{"formula": "Fe2P", "sg": "P-62m", "xc": "r2SCAN", "formation energy [eV/atom]": -0.3, "observed": "formation enthalpy -160.2 kJ/mol (298 K)"}